the reaction NH3* + Br* → NH2* + HBr* on N-terminated ε-TaN(10-11) by harmonic transition-state theory on r²SCAN+rVV10//rev-vdW-DF2 (remark: the same calculation in rev-vdW-DF2 missed its lab check on barriers; probably too high; only an estimate, as no saddle converged) → log10 of the forward reaction rate per site in s⁻¹ at unit coverages and 200 °C -7.4, log10 of the forward reaction rate per site in s⁻¹ at unit coverages and 300 °C -3.6, log10 of the forward reaction rate per site in s⁻¹ at unit coverages and 400 °C -0.9, log10(k_rev/s⁻¹) at 300 °C, per site at unit coverages 9.9
dissociation step Al(CH3CH(CH2)CH3)F_ads → Al(CH3CH(CH2)CH3)_ads + F_ads at the Al/Ni-terminated (110) face of NiAl by harmonic transition-state theory on r²SCAN+rVV10//rev-vdW-DF2 (remark: the same calculation in rev-vdW-DF2 missed its lab check on barriers) → log10 of the forward rate constant in s⁻¹ at 200 °C 4.4, log10 of the forward rate constant in s⁻¹ at 300 °C 5.9, log10 of the forward rate constant in s⁻¹ at 400 °C 7.0, log10(k_rev/s⁻¹) at 300 °C, per site at unit coverages 12.7
decomposition of adsorbed SiH2N(C(CH3)(NCH3))(CH3) to adsorbed N,N'-dimethylacetamidinate and adsorbed SiH2 over Ir(111), Me-amd: N,N'-dimethylacetamidinate by harmonic transition-state theory on rev-vdW-DF2 (remark: this method missed its lab check on barriers) → log10 of the forward rate constant in s⁻¹ at 200 °C 3.7, log10 of the forward rate constant in s⁻¹ at 300 °C 5.4, log10 of the forward rate constant in s⁻¹ at 400 °C 6.6, log10(k_rev/s⁻¹) at 300 °C, per site at unit coverages 1.7
reaction Ni(cyclo[CCHCHCHCH])(Cp)* → Ni(Cp)* + cyclo[CCHCHCHCH]* on Si-terminated NiSi2(111) by harmonic transition-state theory on r²SCAN+rVV10//rev-vdW-DF2 (remark: the same calculation in rev-vdW-DF2 missed its lab check on barriers) → log10 of the forward rate constant in s⁻¹ at 200 °C 9.6, log10 of the forward rate constant in s⁻¹ at 300 °C 10.0, log10 of the forward rate constant in s⁻¹ at 400 °C 10.3, log10(k_rev/s⁻¹) at 300 °C, per site at unit coverages 3.4
CH2N* dissociation to CH2* + N* at the (111) surface of nickel by harmonic transition-state theory on rev-vdW-DF2 (remark: this method missed its lab check on barriers) → log10 of the forward rate constant in s⁻¹ at 200 °C -1.4, log10 of the forward rate constant in s⁻¹ at 300 °C 1.1, log10 of the forward rate constant in s⁻¹ at 400 °C 2.9, log10(k_rev/s⁻¹) at 300 °C, per site at unit coverages 3.1
the reaction cyclo[CH(SiH)CHCHCHCH]* → cyclo[CH(Si)CHCHCHCH]* + H* on Co/Si-terminated CoSi(100) by harmonic transition-state theory on rev-vdW-DF2 (remark: this method missed its lab check on barriers) → log10 of the forward rate constant in s⁻¹ at 200 °C 10.2, log10 of the forward rate constant in s⁻¹ at 300 °C 10.8, log10 of the forward rate constant in s⁻¹ at 400 °C 11.2
the reaction Al(CH2CHCH2)(CH3)* → Al(CH2CHCH2)* + CH3* on Al/Rh-terminated RhAl(110) by harmonic transition-state theory on r²SCAN+rVV10//rev-vdW-DF2 (remark: the same calculation in rev-vdW-DF2 missed its lab check on barriers) → log10 of the forward rate constant in s⁻¹ at 200 °C 2.8, log10 of the forward rate constant in s⁻¹ at 300 °C 4.7, log10 of the forward rate constant in s⁻¹ at 400 °C 6.1, log10(k_rev/s⁻¹) at 300 °C, per site at unit coverages 7.9
*Si2H6 + *Cl → *SiH3SiH2 + *HCl on the mixed Ni/Si-terminated NiSi(111) surface by harmonic transition-state theory on RPBE//rev-vdW-DF2 → log10 of the forward reaction rate per site in s⁻¹ at unit coverages and 200 °C 1.5, log10 of the forward reaction rate per site in s⁻¹ at unit coverages and 300 °C 3.6, log10 of the forward reaction rate per site in s⁻¹ at unit coverages and 400 °C 5.1, log10(k_rev/s⁻¹) at 300 °C, per site at unit coverages 5.2
C2H6* dissociation to C2H5* + H* at the (111) surface of molybdenum by harmonic transition-state theory on r²SCAN+rVV10//rev-vdW-DF2 (remark: the same calculation in rev-vdW-DF2 missed its lab check on barriers) → log10 of the forward rate constant in s⁻¹ at 200 °C 7.4, log10 of the forward rate constant in s⁻¹ at 300 °C 8.2, log10 of the forward rate constant in s⁻¹ at 400 °C 8.8, log10(k_rev/s⁻¹) at 300 °C, per site at unit coverages 3.3, log10 of the fraction of gas-phase collisions with the surface that lead to reaction at 300 °C -2.9
surface reaction OH(ads) → H(ads) + O(ads) on Cu(111) by harmonic transition-state theory on rev-vdW-DF2 (remark: this method missed its lab check on barriers) → log10 of the forward rate constant in s⁻¹ at 200 °C -2.6, log10 of the forward rate constant in s⁻¹ at 300 °C 0.2, log10 of the forward rate constant in s⁻¹ at 400 °C 2.1, log10(k_rev/s⁻¹) at 300 °C, per site at unit coverages 4.7
Al(C2H5)3F* → Al(C2H5)2F* + C2H5* on Al-terminated Al3Ti(110) by harmonic transition-state theory on optB88-vdW//rev-vdW-DF2 (remark: the same calculation in rev-vdW-DF2 missed its lab check on barriers) → log10 of the forward rate constant in s⁻¹ at 200 °C 7.3, log10 of the forward rate constant in s⁻¹ at 300 °C 8.1, log10 of the forward rate constant in s⁻¹ at 400 °C 8.6, log10(k_rev/s⁻¹) at 300 °C, per site at unit coverages 7.0
elementary step CH3CH2CH3* → CH3CH2CH2* + H* on the Si-terminated (011) surface of IrSi (axes b < a < c) by harmonic transition-state theory on rev-vdW-DF2 (remark: this method missed its lab check on barriers) → log10 of the forward rate constant in s⁻¹ at 200 °C 1.7, log10 of the forward rate constant in s⁻¹ at 300 °C 3.4, log10 of the forward rate constant in s⁻¹ at 400 °C 4.6, log10(k_rev/s⁻¹) at 300 °C, per site at unit coverages 0.4, log10 of the fraction of gas-phase collisions with the surface that lead to reaction at 300 °C -8.8
elementary step SiH2CH3* → SiHCH3* + H* on the Si-terminated (011) surface of PtSi (axes b < a < c) by harmonic transition-state theory on RPBE//rev-vdW-DF2 → log10 of the forward rate constant in s⁻¹ at 200 °C 3.0, log10 of the forward rate constant in s⁻¹ at 300 °C 4.6, log10 of the forward rate constant in s⁻¹ at 400 °C 5.7, log10(k_rev/s⁻¹) at 300 °C, per site at unit coverages 3.9
the reaction SiI3CH3* → SiI2CH3* + I* on Si-terminated hexagonal MoSi2(10-11) by harmonic transition-state theory on rev-vdW-DF2 (remark: this method missed its lab check on barriers; the surface itself rearranges) → log10 of the forward rate constant in s⁻¹ at 200 °C 9.4, log10 of the forward rate constant in s⁻¹ at 300 °C 9.9, log10 of the forward rate constant in s⁻¹ at 400 °C 10.3, log10(k_rev/s⁻¹) at 300 °C, per site at unit coverages -1.4, log10 of the fraction of gas-phase collisions with the surface that lead to reaction at 300 °C -1.7
Si3H8* + F* → SiH3SiH2SiH2* + HF* on Ru/Si-terminated CsCl-type RuSi(110) by harmonic transition-state theory on optB88-vdW//rev-vdW-DF2 (remark: the same calculation in rev-vdW-DF2 missed its lab check on barriers; an adsorbate has partly split; a lower minimum lies just before the saddle) → log10 of the forward reaction rate per site in s⁻¹ at unit coverages and 200 °C -2.2, log10 of the forward reaction rate per site in s⁻¹ at unit coverages and 300 °C 0.5, log10 of the forward reaction rate per site in s⁻¹ at unit coverages and 400 °C 2.3
the reaction CHCHCCHCHC* → CCHCHCCHC* + H* on Si-terminated C49-TiSi2(021) (axes a < c < b) by harmonic transition-state theory on optB88-vdW//rev-vdW-DF2 (remark: the same calculation in rev-vdW-DF2 missed its lab check on barriers; the surface itself rearranges) → log10 of the forward rate constant in s⁻¹ at 200 °C 5.6, log10 of the forward rate constant in s⁻¹ at 300 °C 7.0, log10 of the forward rate constant in s⁻¹ at 400 °C 8.1